First-principles data

orthorhombic YVB₄ (space group Pmmm) | PET-OMAD-S (machine-learned potential) | lowest optical phonon at the zone centre (negative if imaginary): 245.7 cm⁻¹
tetragonal AgO (space group P4₂/mmc), -0.8% biaxial strain parallel to (001) | GGA-PBEsol | lowest optical phonon at the zone centre (negative if imaginary): 117.1 cm⁻¹
trigonal HfZrSSe₃ (space group P3m1), +1.5% biaxial strain parallel to (0001) | PET-OMAD-S+D3(BJ) (machine-learned potential) | lowest optical phonon at the zone centre (negative if imaginary): 35.24 cm⁻¹
Hf₂ZrS₂Se₄, two-dimensional structure, uniaxially strained in-plane by +2.25%, normal to a shortest lattice vector, remaining dimensions unchanged | r²SCAN | lowest optical phonon at the zone centre (negative if imaginary): 53.29 cm⁻¹
tetragonal BiRhO₂S (space group P4mm) | MACE-MPA-0 (machine-learned potential) | lowest optical phonon at the zone centre (negative if imaginary): 35.35 cm⁻¹
hexagonal SiGe₃ (space group P6̄m2), +1% [11̄00] uniaxial strain | GGA-PBEsol | lowest optical phonon at the zone centre (negative if imaginary): 48.73 cm⁻¹
ZrTe2O8 (space group P-3m1) | PBE+D3(BJ) | lowest optical phonon at the zone centre (negative if imaginary): -45.57 cm⁻¹
CoCl₂, two-dimensional structure, uniaxial Δa/a_0 = +1.5%, with a the shortest lattice vector | SevenNet-0 (machine-learned potential) | lowest optical phonon at the zone centre (negative if imaginary): 138.2 cm⁻¹